Calculated properties

Calculations on an O atom (bonded to 4 In; 3.16 Å from the defect) at an O vacancy holding two H (charge 0; as two H on metals; the missing O was bonded to 2 In and 2 Zn; nearest metals In at 2.0 Å, Zn at 2.2 Å, In at 2.3 Å, Zn at 2.5 Å and Zn at 3.5 Å) in amorphous InGaZnO4 of low density (5.53 g/cm³) with LAK on r2SCAN geometries (remark: such values missed their lab check; a learned potential made the glass; the sign means little, as η is near 1) yield a ¹⁷O NMR quadrupolar coupling parameter C_Q of 1.41 MHz. Calculations on the point defect Si$_{\mathrm{Hf}}$ in monoclinic HfO$_{2}$ (P2$_{1}$/c) (charge +1, C1 symmetry, atom: the defect's Si, with 5 O as neighbours) with DFT (r2SCAN) yield a highest single-atom vibrational wavenumber with all other atoms frozen of 512 cm^-1, a single-atom vibrational frequency along the axis of intermediate stiffness with all other atoms frozen of 472 cm^-1 and an Einstein wavenumber along the softest principal axis (all other atoms fixed) of 438 cm^-1. Calculations on the reaction RuCpEt(CO)2 → C9H9O2Ru* + H* (by C-H scission; RuCpEt(CO)2 = dicarbonyl(cyclopentadienyl)(ethyl)ruthenium) at a full inhibitor layer of bis(dimethylamino)dimethylsilane (bound by SiMe2(NMe2)2 → SiC6H17N2* + ½ H2; 1.9 per nm²) on Ru (0001), bare (supercell area 1.57 nm², p$_{gas}$ = 10 Pa) with transition-state theory on r2SCAN+rVV10 (remark: not checked against measurements; an unconfirmed saddle; assumes that the H is carried off; the inhibitors move aside, over an unknown barrier; with estimated vibrations) yield a log10(r$_{net}$ / s⁻¹) per site at 150 °C, competing reactions neglected of -5.0, a log10(r$_{net}$ / s⁻¹) per site at 250 °C, competing reactions neglected of -4.6 and a log10(r$_{net}$ / s⁻¹) per site at 350 °C, competing reactions neglected of -4.4. Calculations on the Σ83 (735)[11-2] symmetric tilt grain boundary in CsCl-type RhAl with DFT (r2SCAN) (remark: not checked against measurements) yield a W$_{sep}$ of 3.05 J/m2. With a collision-limit estimate on PBE0-D3(BJ), we obtain for the gas-phase reaction WCl(OiPr)5 → W(OiPr)5 + Cl (remark: not checked against measurements) a log₁₀ of the upper-bound high-pressure-limit rate coefficient in s⁻¹ at 200 °C of -20.4, a log₁₀ of the upper-bound high-pressure-limit rate coefficient in s⁻¹ at 300 °C of -13.7 and a log₁₀ of the upper-bound high-pressure-limit rate coefficient in s⁻¹ at 400 °C of -9.1. With r2SCAN+rVV10, we obtain for a Si atom (in a molecule with no bond to the surface; bonded to 3 O and C) of intact adsorbed SiPh(OMe)3 on amorphous SiO$_{2}$ bearing 4.1 silicon-bound CH$_{3}$ groups per square nanometer (coverage 0.69 × 10¹⁴ cm⁻²) (remark: one small patch, and a learned potential made the glass) a shortest Si–O bond of 1.63 Å, a longest Si-O bond distance of 1.64 Å, a Si–C bond length of 1.85 Å and a perpendicular height above the outermost heavy atom of the adsorbate-free substrate of 1.4 Å. With transition-state theory on HSE06-D3(BJ)//r2SCAN+rVV10 with a ωB97M-V cluster correction, we obtain for the reaction AlCl3(g) → AlCl2* + Cl* (dissociative adsorption) at the two atoms of one dimer (bare Si and bare Si) on H-terminated Si(001)-2×1 (except at the reaction site) (simulation box cross-sectional area: 2.36 nm2) (remark: r2SCAN+rVV10 missed its lab check on barriers; the saddle may be that of another motion) a log10 of the rate constant (s⁻¹) for reaction from the adsorbed state at 400 °C of 11.3, a log10 of the rate constant (s⁻¹) for reaction from the adsorbed state at 600 °C of 11.6, a log10 of the rate constant (s⁻¹) for reaction from the adsorbed state at 800 °C of 11.8 and a log10 of the rate constant (s⁻¹) for reaction from the adsorbed state at 1000 °C of 11.9. Calculations on the gas-phase dissociative electron attachment e⁻ + SiCl2(NHtBu) → SiCl(NHtBu)⁻ + Cl with ωB97M-V//ωB97X-D3(BJ) (remark: not checked against measurements) yield a 0 K thermochemical threshold energy of 2.48 eV. With rev-vdW-DF2, we obtain for scission of SiFN(CH$_{3}$)$_{2}$* into SiN(CH$_{3}$)$_{2}$* and F* on Si-terminated MnP-type RhSi(011) (cell axes ordered b < a < c) (remark: not checked against measurements) a reaction energy with each species adsorbed separately of 0.40 eV. With ωB97X-D3(BJ), we obtain for the gas-phase ligand exchange Mo(CH2CHCH2)Cp(CO)2 + AlH3 → MoHCp(CO)2 + AlH2(CH2CHCH2) a newly formed Mo–H bond distance in product 1 of 1.67 Å, a BO_Mayer(Mo–H) of the new bond in product 1 of 0.80, a q$_{Hirshfeld}$(Mo) in product 1 of 0.36 e, a d(Al–C) of the new bond in the second product of 2.01 Å, a MBO of the newly formed Al–C bond in product 2 of 1.56 and a Hirshfeld partial charge q(Al) in the second product of 0.39 e. Calculations on w-AlN:Sc with Sc at 27.1% of cation sites (cell and ions relaxed to zero stress, one Al$_{35}$Sc$_{13}$N$_{48}$ SQS cell, single ferroelectric domain) with DFT (LDA) yield an elastic constant C$_{11}$ of 323 GPa, an elastic constant C$_{12}$ of 155 GPa, an elastic constant C$_{13}$ of 138 GPa, an elastic constant C$_{33}$ of 223 GPa and an elastic constant C$_{44}$ of 102 GPa. With r2SCAN+rVV10, we obtain for a B atom (in B2H6; bonded to 3 H, and to O of the surface) of reacted B2H6 (rearranged) on hydroxylated monoclinic ZrO2(-111), with 4.5 bridging OH per nm² (coverage 0.75 per nm²) (remark: other products may be lower) a shortest B–H bond of 1.20 Å, a longest B-H bond distance of 1.32 Å, an adsorbate–substrate bond distance d(B–O) of 1.46 Å and a perpendicular height above the outermost heavy atom of the adsorbate-free substrate of 0.6 Å. Calculations on tetragonal (P4mm) PbTiO$_{3}$(001) sandwiched between RuO$_{2}$-terminated SrRuO$_{3}$(001) electrodes under short-circuit conditions (17 cation planes thick, ending in PbO, cubic perovskite SrRuO3 strained to fit the film, abrupt single-domain model, with Sr in place of all the outermost cations at its top interface, at the top electrode) with LDA on r2SCAN+rVV10 geometries (remark: the same calculation in r2SCAN+rVV10 missed its lab check; carriers spilled into the film in r2SCAN+rVV10, so barriers and fields reflect a pinned band edge, not the interface; sensitive to spin; a band edge is near the Fermi level in r2SCAN+rVV10, so carriers may spill into the film; includes any change in the interface's bonding) yield a change in electron Schottky barrier height on polarization reversal (P away from minus toward the electrode) of 1.58 eV. Calculations on a free-standing (100) film of 12 cation layers cut from tetragonal (P42/nmc) Hf0.5Zr0.5O2 (indexed on a 3.6 × 3.6 × 5.2 Å cell, Hf and Zr in alternate planes, bare) with r2SCAN+rVV10 (remark: not checked against measurements; it may have no barrier to the lower form; only metastable) yield an average bond length d$_{avg}$ in cation layer 7 counted from the side where the vacuum level is higher of 2.149 Å, an average bond length d$_{avg}$ in cation layer 8 counted from the side where the vacuum level is higher of 2.129 Å, an average bond length d$_{avg}$ in cation layer 9 counted from the side where the vacuum level is higher of 2.142 Å, an average bond length d$_{avg}$ in cation layer 10 counted from the side where the vacuum level is higher of 2.110 Å, an average bond length d$_{avg}$ in cation layer 11 counted from the side where the vacuum level is higher of 2.138 Å and an average bond length d$_{avg}$ in cation layer 12 counted from the side where the vacuum level is higher of 2.108 Å. Calculations on orthorhombic Pca2₁ Hf$_{0.5}$Zr$_{0.5}$O$_{2}$ ((111)-oriented film, ε = +1% (biaxial), one Hf$_{16}$Zr$_{16}$O$_{64}$ special quasirandom structure, monodomain, x1 along the long cell axis, x3 along P referenced to fluorite) with DFT (LDA) (remark: not checked against measurements) yield an elastic constant C$_{44}$ of 89 GPa, an elastic constant C$_{55}$ of 91 GPa and an elastic constant C$_{66}$ of 131 GPa. With r2SCAN+rVV10//rev-vdW-DF2, we obtain for the reaction Rh(Me-amd)(CO)2(g) → Rh(s) + 11/4 C(s) + CO2(g) + N2(g) + 9/4 CH4(g) (Me-amd: N,N'-dimethylacetamidinate) (remark: this method missed its lab check, putting depositions too far uphill) a ZPE-uncorrected reaction energy (electronic energies only) of -2.88 eV, a ΔG$_{rxn}$ (200 °C, each gas at 1 bar) of -4.83 eV, a ΔG$_{rxn}$ (300 °C, each gas at 1 bar) of -5.19 eV and a ΔG$_{rxn}$ (400 °C, each gas at 1 bar) of -5.55 eV. Calculations on wurtzite AlN co-doped with Ca (8.33% of cation sites) and Si (8.33% of cation sites) ((0001) film, equibiaxial strain -2%, one SQS realization, cell contents Al$_{40}$Ca$_{4}$Si$_{4}$N$_{48}$) with DFT (r2SCAN) (remark: not checked against measurements) yield a low-frequency dielectric constant for E ⊥ c, clamped cell of 8.10 and a κ$_{33}$ (static, fixed strain) of 9.68. Calculations on the reaction [S]* + AlMe2(OiPr) → Me* + [S]AlMe(OiPr)* (AlMe2(OiPr) = isopropoxodimethylaluminium) at a full inhibitor layer of butanethiol (bound by BuSH → C4H9* + S* + ½ H2; 2.7 per nm²) on bare W(110) (1.48 nm² cell) with r2SCAN+rVV10 (remark: not checked against measurements; an unconfirmed saddle) yield an E$_{TS}$ − E(separated reactants) of 0.17 eV and an activation energy E$_{a}$ referenced to the adsorbed state of 0.92 eV. With ωB97M-V/SMD//B3LYP-D4 with no outer waters, we obtain for the substitution of C$_{2}$H$_{2}$N$_{3}$⁻ for H$_{2}$O in aqueous [Ga(H$_{2}$O)$_{6}$]³⁺ to form [Ga(C$_{2}$H$_{3}$N$_{3}$)(OH)(H$_{2}$O)$_{4}$]²⁺ (ligand, in any protonation state: 1,2,3-triazole) (remark: this method missed its lab check; the method's mean absolute error on like measurements is 8.1 log units) a log K for binding at 25 °C of 17.8 and a standard molar Gibbs energy of reaction at 25 °C of -101.8 kJ mol⁻¹. Calculations on solid C8H24O12Si8 (SMILES C[Si]12O[Si]3(C)O[Si]4(C)O[Si](C)(O1)O[Si]1(C)O[Si](C)(O2)O[Si](C)(O3)O[Si](C)(O4)O1) (molecular crystal, space group R-3, 1 formula unit per primitive cell) with PBE0-D4//rev-vdW-DF2 (remark: the same calculation in rev-vdW-DF2 missed its lab check on differences between like compounds; melting and decomposition are ignored) yield a log₁₀(P$_{sat}$/Pa) at 25 °C of -11.2, a log₁₀(P$_{sat}$/Pa) at 250 °C of 0.4, a log₁₀(P$_{sat}$/Pa) at 300 °C of 1.7, a log₁₀(P$_{sat}$/Pa) at 350 °C of 2.8 and a T$_{subl}$ at p$_{sat}$ = 1 Torr of 593 K. With rev-vdW-DF2, we obtain for CH$_{2}$CCHCCH adsorbed on the Al/Ni-terminated NiAl(110) surface a ΔZPVE on adsorption of 0.05 eV, a Bader charge on the adsorbate (net) of -2.07 e, an adsorbate-induced work function change, one adsorbate per 0.94 nm² of -0.58 eV and an ω$_{max}$ of the adsorbate (harmonic) of 3049 cm^-1. With harmonic transition-state theory on r2SCAN+rVV10//rev-vdW-DF2, we obtain for the reaction Mo(OH)* + H* → Mo* + H2O* on Si-terminated hexagonal MoSi2(10-11) (remark: the same calculation in rev-vdW-DF2 missed its lab check on barriers; the saddle is only one stage's, and another may be higher; DFT didn't follow the whole path) a log₁₀(k$_{1}$/s⁻¹), forward step, per site with θ = 1 for each adsorbed reactant, T = 200 °C of -8.6, a log₁₀(k$_{1}$/s⁻¹), forward step, per site with θ = 1 for each adsorbed reactant, T = 300 °C of -5.0, a log₁₀(k$_{1}$/s⁻¹), forward step, per site with θ = 1 for each adsorbed reactant, T = 400 °C of -2.4 and a log10 k$_{b}$ (s⁻¹ per site, unit coverages) at 300 °C of 12.1. Calculations on the splitting of the silicon–fluorine bond of Si(SiH$_{3}$)$_{3}$–F (a cluster mimicking silicon etched with a halogen) by OH⁻ in water (3 extra explicit H2O, [etchant] = 1 M, associative pathway) with DLPNO-CCSD(T)/CBS//B3LYP-D4 plus ωB97M-V/SMD solvation (remark: this method missed its lab check) yield a ΔG$_{RC}$ relative to isolated reactants (T = 25 °C) of 28.2 kJ mol⁻¹, a G(adduct intermediate) − G(separated reactants) at 25 °C of -6.9 kJ mol⁻¹, a ΔG‡(TS2) with respect to the separated reactants for Si–F bond scission at 25 °C of 1.1 kJ mol⁻¹ and a ΔG of the product complex vs. separated reactants (25 °C) of -33.4 kJ mol⁻¹. With r2SCAN+rVV10//rev-vdW-DF2, we obtain for the dissociation of adsorbed Al(CH$_{3}$CH(CH$_{2}$)CH$_{3}$)(Me-amd) into Al(CH$_{3}$CH(CH$_{2}$)CH$_{3}$)* and Me-amd* on Al/Ir-terminated IrAl(110) (Me-amd: N,N'-dimethylacetamidinate) (remark: this method puts whole depositions too far uphill) a reaction energy with each species adsorbed separately of -0.02 eV. Calculations on the acid dissociation [Si(C$_{3}$H$_{2}$O$_{4}$)(C$_{3}$H$_{3}$O$_{4}$)(OH)(H$_{2}$O)$_{2}$] ⇌ [Si(C$_{3}$H$_{2}$O$_{4}$)$_{2}$(OH)(H$_{2}$O)]⁻ + H$_{2}$O + H⁺ in aqueous solution (ligand, in any protonation state: malonate) with ωB97M-V/SMD//B3LYP-D4 with 12 explicit outer waters plus a DLPNO-CCSD(T) correction found without them (remark: the same calculation in ωB97M-V/SMD missed its lab check; the method's mean absolute error on like measurements is 1.9 log units) yield an ionisation constant pKa at 25 °C of -4.8. Calculations on cleavage through a sheet of Pd on Al sites in the (111) plane of Al (Fm-3m) (3.63 Pd per nm² or 1 per 4 primitive cells of the plane, neutral cell, cut between atomic planes 2.30 Å apart) with DFT (r2SCAN) yield an unrelaxed E$_{sep}$ (opening δ = 0.25 Å) of 0.170 J/m2, an unrelaxed E$_{sep}$ (opening δ = 0.45 Å) of 0.434 J/m2, an unrelaxed E$_{sep}$ (opening δ = 0.65 Å) of 0.711 J/m2, an unrelaxed E$_{sep}$ (opening δ = 0.9 Å) of 1.007 J/m2, an unrelaxed E$_{sep}$ (opening δ = 1.4 Å) of 1.404 J/m2 and an unrelaxed E$_{sep}$ (opening δ = 2.2 Å) of 1.708 J/m2. Calculations on an antiparallel bilayer of SnSe2 on HfSe2 sliding from AbC AcB to AbC BaC stacking (sites lettered from the bottom, anions in capitals, strained to a common lattice) with rev-vdW-DF2 (remark: not checked against measurements; sensitive to the choice of valence shells) yield an interlayer binding energy (in AbC AcB stacking) of 18.36 meV/Å², a sliding barrier (out of AbC AcB stacking) of 20.03 meV per unit cell, a sliding barrier per area (out of AbC AcB stacking) of 1.616 meV/Å², a sliding barrier (out of AbC BaC stacking) of 8.76 meV per unit cell and a peak interlayer shear stress (out of AbC AcB stacking) of 344 MPa. With scalar-relativistic ωB97M-V, we obtain for a pair of neutral Ni and As atoms in vacuum (lowest state found, head-on (180° c.m. scattering), c.m. energies) (remark: not checked against measurements) a distance of closest approach r$_{0}$ at E = 1 eV of 1.697 Å, a distance of closest approach r$_{0}$ at E = 3 eV of 1.601 Å, a distance of closest approach r$_{0}$ at E = 10 eV of 1.433 Å, a distance of closest approach r$_{0}$ at E = 30 eV of 1.230 Å, a distance of closest approach r$_{0}$ at E = 100 eV of 0.995 Å and a distance of closest approach r$_{0}$ at E = 300 eV of 0.785 Å. With r2SCAN on r2SCAN+rVV10 geometries, we obtain for 2H-MoSe$_{2}$ (P63/mmc) with 6.25% of the Se atoms replaced by Cl (2.0×10²¹ cm⁻³) (layered bulk crystal, periodic neutral dopants, pristine r2SCAN+rVV10 cell, no SOC) (remark: not checked against measurements) an energy of the conduction valley at 0.25 of the way from K to H relative to the band edge (undoped host) of 0.179 eV, a change on doping in the energy of the conduction valley at 0.25 of the way from K to H relative to the band edge of 0.104 eV, a depth of the valence valley at K below the valence band edge (undoped host) of 0.323 eV and a change on doping in the depth of the valence valley at K below the valence band edge of -0.032 eV. Calculations on H2O adsorbed on zinc-blende ZnS(110), with one H2S for each top Zn, a third of them split into SH and H (associative (non-dissociative) adsorption at 0.82 nm⁻²) with rev-vdW-DF2//r2SCAN+rVV10 (remark: not checked against measurements; the surface is metastable, as it has a lower form) yield an E$_{ad}$ (negative values indicate attraction to the surface) of -0.47 eV. With ωB97M-V//r2SCAN+rVV10, we obtain for the etch reaction NiCl2(s) + NH3(g) → NiCl(NH2)(g) + HCl(g) of bulk NiCl2 (R-3m) (remark: only r2SCAN+rVV10 has a lab check's verdict) an overall reaction energy per removed atom of 3.60 eV. With r2SCAN-D4/SMD//B3LYP-D4, we obtain for aqueous-phase Y–O bond scission by HF + H$_{3}$O⁺ in the Y$_{2}$O$_{3}$ model cluster Y(OH)$_{2}$(H$_{2}$O)-OY(OH)$_{2}$(H$_{2}$O) (pathway with the new ligand coordinating to the metal first, 3 additional explicit waters, preformed etchant complex at 1 mol/L) (remark: this method missed its lab check; the change with temperature is unreliable; rough, as its top isn't a saddle; the metal has fewer neighbors than in many solids, so may react far more easily than its film; the metal may hold too few waters; ωB97M-V's barriers on metals are below measured ones; forms with a further bridge, which can be much lower, were left out) a base-10 logarithm of the per-bond Eyring rate in s⁻¹ at 80 °C and a pre-associated etchant concentration of 1 mol L⁻¹ of 7.9.